First-principles data

An N atom (in H7HfIN3Si; bonded to 2 H and Hf; accepting an H bond from N; one of 2 alike) of the adsorbed product of the step Hf-N-H* + SiH2I2 → Hf-N-SiH2I* + HI (earlier: HfCl4 binds at N-H and loses Cl as HCl, then NH3 replaces the grafted group's Cl with NH2, releasing HCl (three times)) on β-Si3N4(0001) with 6.0 NH2 and 6.0 NH per nm² (coverage 0.67 per nm²) was studied in r2SCAN on r2SCAN+rVV10 geometries (remark: the product may have lower forms), where its initial-state Bader charge of N (no core hole) equals -1.39 e, its Bader charge on core-ionised N, counting the hole's positive charge equals -1.28 e, its increase in the adsorbate's Bader electron population with the core hole (an overestimate of the charge transfer) equals 0.21 and its peak-to-peak variation of the initial-state nitrogen 1s shift among like atoms equals 0.34 eV.
A surface N atom (bonded to H and 3 Ti, and to Hf of the adsorbate; 0.1 Å above the adsorbate-free surface's top heavy atom; one of 2 alike) beside the adsorbed product of the step N-H* + HfCl4 → N-HfCl3* + HCl on fully NH-covered TiN(111), with NH on the N sites that continue the bulk lattice (1.08 nm⁻² coverage) was studied in r2SCAN on r2SCAN+rVV10 geometries (remark: an idealized termination; the product may have lower forms), where its initial-state Bader charge of N (no core hole) equals -1.60 e and its Bader charge on core-ionised N, counting the hole's positive charge equals -1.39 e.